Simulation summary

When the (010) surface of In2SnTeO8 (Cmmm) (3.5 Å film) is calculated with MACE-MPA-0 (machine-learned potential), the surface energy σ is 0.60 J m⁻².
We ran N12 on tetragonal CoFe$_{4}$Si (110) (P4/mmm) (t$_{film}$ = 7.9 Å) (remark: doubtful: it includes the strain energy of another functional's geometry) and found that its surface energy σ is 2.36 J m⁻².
We ran rev-vdW-DF2 on hexagonal BiInAu (11$\bar{2}$0) (P6$_{3}$mc) (t$_{film}$ = 4.5 Å) (remark: doubtful: it includes the strain energy of another functional's geometry) and found that its surface energy σ is 0.60 J m⁻².
We ran PET-OMat-S (machine-learned potential) on tetragonal Sn$_{2}$RhNiLa (100) (P4/nmm) (t$_{film}$ = 6.6 Å) and found that its surface energy σ is 1.01 J m⁻².
We ran HSE06 on cubic HgMnRb$_{2}$Cl$_{6}$ (100) (Fm$\bar{3}$m) (t$_{film}$ = 14.4 Å) (remark: not the ground state) and found that its surface energy σ is 0.17 J m⁻².
When hexagonal ZnIrLa (11$\bar{2}$0) (P$\bar{6}$m2) (t$_{film}$ = 10.8 Å) is calculated with PBEsol, the surface energy σ is 1.24 J m⁻².
We ran vdW-DF-cx on the (100) surface of YZrGe (P4/nmm) (8.3 Å film) (remark: doubtful: it includes the strain energy of another functional's geometry) and found that its surface energy σ is 1.80 J m⁻².
When orthorhombic Al$_{4}$InP$_{2}$As$_{3}$ (100) (Imm2) (t$_{film}$ = 4.0 Å) is calculated with HSE06, the surface energy σ is 0.64 J m⁻².
When trigonal MgSr$_{2}$S$_{3}$ (10$\bar{1}$0) (P$\bar{3}$m1) (t$_{film}$ = 10.5 Å) is calculated with PET-OMat-S (machine-learned potential), the surface energy σ is 0.81 J m⁻².
When cubic GaCuIrV (110) (F$\bar{4}$3m) (t$_{film}$ = 18.9 Å) is calculated with BEEF-vdW (remark: doubtful: it includes the strain energy of another functional's geometry), the surface energy σ is 1.74 J m⁻².
When rhombohedral TiTl$_{2}$LiCl$_{6}$ (10$\bar{1}$0) (R$\bar{3}$) (t$_{film}$ = 4.0 Å) is calculated with MACE-MPA-0 (machine-learned potential), the surface energy σ is 0.07 J m⁻².
We ran PBEsol on trigonal SnCaTeO$_{6}$ (11$\bar{2}$0) (P312) (t$_{film}$ = 7.9 Å) and found that its surface energy σ is 1.37 J m⁻².
We ran HSEsol on cubic AlMo (110) (Fd$\bar{3}$m) (t$_{film}$ = 8.7 Å) (remark: doubtful: it includes the strain energy of another functional's geometry) and found that its surface energy σ is 2.45 J m⁻².
When hexagonal SnCoTi (11$\bar{2}$0) (P6$_{3}$/mmc) (t$_{film}$ = 8.8 Å) is calculated with MACE-MPA-0 (machine-learned potential), the surface energy σ is 1.49 J m⁻².
When tetragonal CdLiCsTe$_{2}$ (100) (I$\bar{4}$m2) (t$_{film}$ = 4.6 Å) is calculated with PBEsol, the surface energy σ is 0.30 J m⁻².
We ran LDA on monoclinic K$_{3}$BP$_{2}$ (110) (C2/c) (t$_{film}$ = 12.3 Å) (remark: doubtful: it includes the strain energy of another functional's geometry) and found that its surface energy σ is 0.30 J m⁻².